Calculated properties

SiO<sub>2</sub>(101) (α-cristobalite, single SiOH: 4.9 nm⁻²), C atom (in C2H5OSb; bonded to 2 H, O and C) of the adsorbed product of the step O-Sb(OEt)2* + H → O-Sb(OEt)* + EtOH (earlier: Sb(OEt)3 binds at O-H and loses OEt as EtOH), at a coverage of 0.61/nm² by PBEsol ΔSCF on r²SCAN+rVV10 geometries (remark: its lab check passed, but had no case like this; the product may have lower forms; less sure, as electrons probably drifted into a level that the hole pulls down) → C 1s BE (vs. E<sub>vac</sub> of the adsorbate-free surface, one-point calibration to experiment) 291.61 eV
bare W(110), C atom (bonded to 3 H and C) of intact adsorbed Si(nPr)Cl3, coverage 0.88 per nm² by r²SCAN ΔSCF on r²SCAN+rVV10 geometries (remark: its lab check passed, but had no case like this; at best metastable, as a reacted form is lower) → C 1s core-level binding energy (CLBE, Fermi-level reference, aligned to one measured peak) 284.75 eV
Pt(111) surface with a 1/4 ML (2×2) oxygen overlayer in fcc hollow sites, C atom (in C9H9O3Ru; bonded to 2 H and C, and to Pt of the surface) of the adsorbed product of the step Ru(dmbd)(CO)3 → C9H9O3Ru* + H* (Ru(dmbd)(CO)3 dissociates at a C-H bond of one of the diene's methyls; dmbd = 2,3-dimethylbutadiene), at a coverage of 0.94/nm² by RPBE ΔSCF on r²SCAN+rVV10 geometries (remark: its lab check passed, but had no case like this; the program warned about the relaxation's electronic state; the product may have lower forms) → C 1s core-level binding energy (CLBE, Fermi-level reference, aligned to one measured peak) 283.29 eV
bare diamond(100), with symmetric dimers (2×1), surface C atom (bonded to 3 C, and to C of the adsorbate; 0.1 Å above the adsorbate-free surface's top heavy atom) beside reacted SiMe3Cl (split into C2H6ClSi (on C) and CH3 (on C)), at a coverage of 0.99/nm² by r²SCAN ΔSCF on r²SCAN+rVV10 geometries (remark: its lab check passed, but had no case like this; other products may be lower) → C 1s BE (vs. E<sub>vac</sub> of the adsorbate-free surface, one-point calibration to experiment) 290.66 eV, C 1s CLS relative to the substrate component -0.29 eV, initial-state component of the C 1s binding energy shift with respect to the substrate line -0.26 eV, final-state (screening) contribution to the C 1s binding energy shift from the substrate line -0.03 eV
Ti(0001) (clean surface), C atom (in C6H12NSi2; bonded to 3 H and Si; C-Si 1.87 Å; one of 2 alike) of reacted SiMe3(NHSiMe3) (split into C6H12NSi2 (on Ti) and 7 × H (on Ti)), at a coverage of 0.84/nm² by PBEsol ΔSCF on r²SCAN+rVV10 geometries (remark: its lab check passed, but had no case like this; other products may be lower; the hole is probably overscreened in this small cell; a charge-transfer final state, so the main line may lie higher) → C 1s core-level binding energy (CLBE, Fermi-level reference, aligned to one measured peak) 284.44 eV
bare GaN(10-10), C atom (bonded to 3 H and N; one of 8 alike) of intact adsorbed Ti(NMe2)4, coverage 1.01 per nm² by r²SCAN ΔSCF on r²SCAN+rVV10 geometries (remark: its lab check passed, but had no case like this; partly dissociated, with a bond stretched by over 18%) → C 1s BE (vs. E<sub>vac</sub> of the adsorbate-free surface, one-point calibration to experiment) 290.63 eV
amorphous Al2O3 with 7.2 OH per nm², C atom (bonded to 3 H and C; one of 6 alike) of intact adsorbed 2,2,6,6-tetramethyl-3,5-heptanedione (enol), coverage 0.45 per nm² by r²SCAN ΔSCF on r²SCAN+rVV10 geometries (remark: its lab check passed, but had no case like this; one small patch, and a learned potential made the glass; the surface is metastable, as it has a lower form) → C 1s BE (vs. E<sub>vac</sub> of the adsorbate-free surface, one-point calibration to experiment) 290.08 eV
bare, distorted (100) surface of cubic TaN, C atom (bonded to H and 2 C; C-C 1.37 to 1.46 Å) of intact adsorbed Pt(MeCp)Me3, at a coverage of 0.65/nm² by r²SCAN ΔSCF on r²SCAN+rVV10 geometries (remark: its lab check passed, but had no case like this; the thin slab distorts; the surface is metastable, as it has a lower form; partly dissociated, with a bond stretched by over 18%; the slab is probably too thin, so it may be 0.4 eV off) → C 1s core-level binding energy (CLBE, Fermi-level reference, aligned to one measured peak) 284.33 eV
Si<sub>0.5</sub>Ge<sub>0.5</sub>(100) slab with one Si-bound OH and one Ge-bound H per dimer, alternating between the two sides of the row, C atom (in C4H10Al; bonded to 2 H, C and Al; one of 2 alike) of reacted AlEt3 (split into C4H11AlO (with OH from the slab, with no bond to the surface) and C2H5 (on Si)), at a coverage of 0.82/nm² by r²SCAN ΔSCF on r²SCAN+rVV10 geometries (remark: its lab check passed, but had no case like this; one random arrangement of the alloy; other products may be lower) → C 1s BE (vs. E<sub>vac</sub> of the adsorbate-free surface, one-point calibration to experiment) 288.56 eV
bare TiSi<sub>2</sub> (001) substrate (C54 phase), C atom (bonded to N and 3 C; C-N 1.44 Å, C-C 1.54 Å) of intact adsorbed W(NtBu)2(NMe2)2, at a coverage of 0.64/nm² by PBEsol ΔSCF on r²SCAN+rVV10 geometries (remark: its lab check passed, but had no case like this; the thin slab distorts; the surface is metastable, as it has a lower form; partly dissociated, with a bond stretched by over 18%; a bond of the surface opens) → C 1s core-level binding energy (CLBE, Fermi-level reference, aligned to one measured peak) 286.33 eV
(0001) face of ruthenium with 25% of its hcp hollows filled by oxygen in a 2×2 superstructure, C atom (in CH3; bonded to 3 H, and to Ru of the surface) of reacted ZnMe2 (split into CH3Zn (on Ru) and CH3 (on Ru)), at a coverage of 0.99/nm² by r²SCAN ΔSCF on r²SCAN+rVV10 geometries (remark: its lab check passed, but had no case like this; other products may be lower) → C 1s core-level binding energy (CLBE, Fermi-level reference, aligned to one measured peak) 282.32 eV
β-Si3N4(10-10) with 4.5 NH2 and 4.5 NH per nm², C atom (bonded to 2 H, C and Zn; one of 2 alike) of intact adsorbed ZnEt2, coverage 0.76 per nm² by PBEsol ΔSCF on r²SCAN+rVV10 geometries (remark: its lab check passed, but had no case like this) → C 1s BE (vs. E<sub>vac</sub> of the adsorbate-free surface, one-point calibration to experiment) 287.78 eV
Si(100)-(2×1), with one F on each dimer atom, C atom (in CF2; bonded to 2 F, and to 2 Si of the surface) of reacted CF2 (inserted into a surface Si-Si bond), coverage 0.85 per nm² by PBEsol ΔSCF on r²SCAN+rVV10 geometries (remark: other products may be lower) → C 1s BE (vs. E<sub>vac</sub> of the adsorbate-free surface, one-point calibration to experiment) 293.60 eV
AlN (10-10) face with all top aluminum sites singly occupied by NH<sub>2</sub> and all top nitrogen sites singly occupied by hydrogen, C atom (in C9H17N2Zr; bonded to H, 2 C and Zr; one of 5 alike) of the adsorbed product of the step N-H* + ZrCp(NMe2)3 → N-Zr(C5H5)(NMe2)2* + HNMe2, at a coverage of 1.08/nm² by PBEsol ΔSCF on r²SCAN+rVV10 geometries (remark: its lab check passed, but had no case like this; the product may have lower forms) → C 1s BE (vs. E<sub>vac</sub> of the adsorbate-free surface, one-point calibration to experiment) 288.49 eV
GaAs(110), with one OH on each top Ga and one H on each top As, C atom (in C2H6Al; bonded to 3 H and Al; one of 2 alike) of the adsorbed product of the step O-H* + AlMe3 → O-AlMe2* + CH4, coverage 0.74 per nm² by r²SCAN ΔSCF on r²SCAN+rVV10 geometries (remark: its lab check passed, but had no case like this; the surface is metastable, as it has a lower form; the product may have lower forms) → C 1s BE (vs. E<sub>vac</sub> of the adsorbate-free surface, one-point calibration to experiment) 287.51 eV
Ir(111) surface with a 1/4 ML (2×2) oxygen overlayer in fcc hollow sites, C atom (in C7H9; bonded to 3 C) of the adsorbed product of the step Ru(EtCp)2 → Ru(EtCp)* + EtCp*, at a coverage of 0.98/nm² by PBEsol ΔSCF on r²SCAN+rVV10 geometries (remark: its lab check passed, but had no case like this; the product may have lower forms) → C 1s core-level binding energy (CLBE, Fermi-level reference, aligned to one measured peak) 283.68 eV
Mo(110) (clean surface), C atom (bonded to H, O and 2 C; one of 4 alike) of intact adsorbed Ti(OiPr)4, at a coverage of 0.65/nm² by r²SCAN ΔSCF on r²SCAN+rVV10 geometries (remark: its lab check passed, but had no case like this) → C 1s core-level binding energy (CLBE, Fermi-level reference, aligned to one measured peak) 286.73 eV
pristine bixbyite-type In<sub>2</sub>O<sub>3</sub>(111), C atom (bonded to H and 2 C) of intact adsorbed acetylacetone (enol), at a coverage of 0.56/nm² by PBEsol ΔSCF on r²SCAN+rVV10 geometries (remark: at best metastable, as a reacted form is lower) → C 1s BE (vs. E<sub>vac</sub> of the adsorbate-free surface, one-point calibration to experiment) 288.79 eV
bare In0.5Ga0.5As(110), C atom (bonded to 3 H and N; one of 4 alike) of intact adsorbed SiMe2(NMe2)2, coverage 0.69 per nm² by PBEsol ΔSCF on r²SCAN+rVV10 geometries (remark: its lab check passed, but had no case like this; the alloy is an ordered stand-in) → C 1s BE (vs. E<sub>vac</sub> of the adsorbate-free surface, one-point calibration to experiment) 290.76 eV
bare Rh(111), C atom (bonded to H and 2 C, and to Rh of the surface; one of 4 alike) of intact adsorbed RuCp2, coverage 1.01 per nm² by RPBE ΔSCF on r²SCAN+rVV10 geometries (remark: its lab check passed, but had no case like this; partly dissociated, with a bond stretched by over 18%; at best metastable, as a reacted form is lower) → C 1s core-level binding energy (CLBE, Fermi-level reference, aligned to one measured peak) 283.74 eV
Cu(100) (clean surface), C atom (bonded to H and 2 O) of intact adsorbed HCOOH, at a coverage of 0.99/nm² by RPBE ΔSCF on r²SCAN+rVV10 geometries → C 1s core-level binding energy (CLBE, Fermi-level reference, aligned to one measured peak) 287.44 eV
hydroxylated monoclinic ZrO2(-111), with 4.5 bridging OH per nm², C atom (bonded to 3 H and C) of intact adsorbed BuPO3H2, coverage 0.75 per nm² by HSE06 ΔSCF on r²SCAN+rVV10 geometries (remark: its lab check passed, but had no case like this; at best metastable, as a reacted form is lower) → C 1s BE (vs. E<sub>vac</sub> of the adsorbate-free surface, one-point calibration to experiment) 290.16 eV
Y<sub>2</sub>O<sub>3</sub>(111) (bixbyite, hydroxylated, bridging OH: 3.1 nm⁻²), C atom (in CHO2; bonded to H and 2 O) of reacted HCOOH (split into CHO2 (on Y) and H (on O)), at a coverage of 0.52/nm² by PBEsol ΔSCF on r²SCAN+rVV10 geometries (remark: its lab check passed, but had no case like this; other products may be lower; less sure, as electrons probably drifted into a level that the hole pulls down) → C 1s BE (vs. E<sub>vac</sub> of the adsorbate-free surface, one-point calibration to experiment) 292.49 eV
fluorinated monoclinic HfO2(-111), with 18.3 F per nm², C atom (bonded to 3 H and Al; one of 2 alike) of intact adsorbed AlMe2Cl, coverage 0.76 per nm² by HSE06 ΔSCF on r²SCAN+rVV10 geometries (remark: its lab check passed, but had no case like this; the surface is metastable, as it has a lower form; a bond of the surface opens) → C 1s BE (vs. E<sub>vac</sub> of the adsorbate-free surface, one-point calibration to experiment) 288.90 eV
bare 4H-SiC(11-20), C atom (bonded to 3 H and C; one of 2 alike) of intact adsorbed acetylacetone (enol), at a coverage of 0.93/nm² by r²SCAN ΔSCF on r²SCAN+rVV10 geometries (remark: at best metastable, as a reacted form is lower) → C 1s BE (vs. E<sub>vac</sub> of the adsorbate-free surface, one-point calibration to experiment) 289.50 eV, C 1s CLS relative to the substrate component 1.69 eV, initial-state component of the C 1s binding energy shift with respect to the substrate line 0.10 eV, final-state (screening) contribution to the C 1s binding energy shift from the substrate line 1.59 eV
H–Ge(111) (one Ge–H bond per top-layer atom), C atom (in C6H18HfN3; bonded to 3 H and N; one of 6 alike) of the adsorbed product of the step Ge-H* + Hf(NMe2)4 → Ge-Hf(NMe2)3* + HNMe2, at a coverage of 0.80/nm² by r²SCAN ΔSCF on r²SCAN+rVV10 geometries (remark: its lab check passed, but had no case like this; the product may have lower forms) → C 1s BE (vs. E<sub>vac</sub> of the adsorbate-free surface, one-point calibration to experiment) 290.79 eV
bare (010) surface of NiSi (space group Pnma, b < a and b < c), C atom (bonded to 3 H and Al) of intact adsorbed AlMe2(OiPr), at a coverage of 0.44/nm² by PBEsol ΔSCF on r²SCAN+rVV10 geometries (remark: its lab check passed, but had no case like this; the thin slab distorts; the surface is metastable, as it has a lower form; at best metastable, as a reacted form is lower) → C 1s core-level binding energy (CLBE, Fermi-level reference, aligned to one measured peak) 283.52 eV
bare TiO<sub>2</sub> anatase (101) surface, C atom (bonded to 2 H, C and Ga; one of 3 alike) of intact adsorbed GaEt3, at a coverage of 0.86/nm² by HSE06 ΔSCF on r²SCAN+rVV10 geometries (remark: its lab check passed, but had no case like this) → C 1s BE (vs. E<sub>vac</sub> of the adsorbate-free surface, one-point calibration to experiment) 288.49 eV
Al(111) (clean surface), C atom (in C2H5; bonded to 2 H and C, and to Al of the surface) of reacted GaEt3 (split into C4H10Ga (on Al) and C2H5 (on Al)), at a coverage of 0.91/nm² by RPBE ΔSCF on r²SCAN+rVV10 geometries (remark: its lab check passed, but had no case like this; other products may be lower) → C 1s core-level binding energy (CLBE, Fermi-level reference, aligned to one measured peak) 283.22 eV